Q: What does PBEsol give for CsBC in P63/mmc?
A: The lowest zone-center optical phonon frequency (negative if imaginary) is 49.82 cm⁻¹, the reflectivity at 589 nm is 30.30 %, the imaginary refractive index (589 nm) is 1.123 and the imaginary refractive index (193 nm) is 0.798.